DFT results

When the reaction [CO2]H* + RuO4 → [CO2]ORuO2(OH)* at a full inhibitor layer of HCOOH (bound by HCOOH + OH* → CHO2* + H2O; 1.4 per nm²), less one molecule per cell, on methylated amorphous SiO₂ with 2.8 Si-CH₃/nm² and 1.4 OH/nm² (model of SiOCH) (1.45 nm² cell, gas at 10 Pa) is calculated with transition-state theory on HSE06-D3(BJ)//r²SCAN+rVV10 (remark: not checked against measurements; one patch of a glass that a learned potential made; the slab may have a lower form; with estimated vibrations), the log10(net TOF / s⁻¹) at 150 °C, without competing reactions is -2.5, the log10(net TOF / s⁻¹) at 250 °C, without competing reactions is -2.0 and the log10(net TOF / s⁻¹) at 350 °C, without competing reactions is -1.5.